According to r²SCAN+rVV10, the etch step (*O)2SiF2 + Cl2(g) → (*O)SiClF2 + *OCl (Cl2 breaking the Si-O back bond; once the site has reacted with 1 HF) on α-quartz SiO2(10-10) with 7.6 vicinal silanols per nm² (1.31 nm² cell) (remark: charges from the smooth valence density) has a total Bader charge of the gas-derived atoms at the transition state of -0.43 e and a Bader charge summed over all atoms from the incoming gas in the adsorbed-product configuration of -0.51 e.